First-principles data

- B-Nb2O5 in C2/c, erbium atom occupying a niobium lattice site, 1/8 substitution: DD-RSH-CAM total magnetization of the cell 5 μB
- Cu2ZnGeTe4 in I-42m, niobium atom occupying a copper lattice site, 1/8 substitution: r2SCAN+D3(BJ)-ATM (remark: doubtful: the moment doesn't fit the electron count, so bands are partly filled on this k-mesh) total magnetization of the cell 0.818 μB, largest local magnetic moment (spin contribution) 0.844 μB
- As2Se3 in C2/m, vanadium atom occupying an arsenic lattice site (3-fold site), 1/12 substitution: rVV10 total magnetization of the cell 2 μB, largest local magnetic moment (spin contribution) 1.707 μB
- SrV4O10 in P-1, nickel atom occupying a vanadium lattice site (site 3 of 4), 1/8 substitution: r2SCAN meta-GGA total magnetization of the cell 5 μB, largest local magnetic moment (spin contribution) 1.689 μB
- HgMnF6 in R-3, neutral fluorine-site vacancy, 32-site supercell: r2SCAN meta-GGA total magnetization of the cell 13 μB, largest local magnetic moment (spin contribution) 3.328 μB
- NaTaN2 in I-42d, neutral Ta interstitial, 32-atom cell: r2SCAN meta-GGA total magnetization of the cell 0.994 μB, largest local magnetic moment (spin contribution) 0.109 μB
- chalcopyrite AgAlS2, antimony atom occupying a sulfur lattice site, 1/16 substitution: vdW-DF-C09 total magnetization of the cell 1 μB, largest local magnetic moment (spin contribution) 0.464 μB
- Tl2HgGeBr6 in R3, lead atom occupying a thallium lattice site (site 1 of 2), 1/6 substitution: r2SCAN meta-GGA (remark: doubtful) total magnetization of the cell 0.125 μB, largest local magnetic moment (spin contribution) 0.045 μB